Calculated properties

HSE06@PBE predicts that β-silicon nitride (P6_3/m) (at 5 gigapascals) has a theoretical band-gap energy of 5.9 eV. Experimentally, Si3N4 (amorphous) at ambient pressure has a band gap of 5.0 eV (298 K). rVV10 gives Ba2 O3 Pd1 (Immm) ((001) biaxial strain, ε = +3%) a theoretical band-gap energy of 0.0 eV. DFT (LDA) gives Co1 Cu4 Ni1 Sn2 (Amm2) a theoretical band-gap energy of 0.0 eV. GLLB-SC gives Ca2NH (P-3m1) a theoretical band-gap energy of 4.0 eV. HSE06@PBE gives Hf3 O8 Zr1 (P-4m2) a theoretical band-gap energy of 6.3 eV. DFT (LDA) predicts that indium(III) phosphide ((001) biaxial strain, ε = -1%) has a theoretical band-gap energy of 0.7 eV. Measurements on unstrained InP (sphalerite, F-43m) find a band gap of 1.35 eV (at Γ). LAK predicts that Zr3Si5C4Ge4 (P3m1) (at 5 GPa) has a theoretical band-gap energy of 0.0 eV. optB86b-vdW predicts that Co1 O1 Pt1 Se1 (R3m) has a theoretical band-gap energy of 0.0 eV.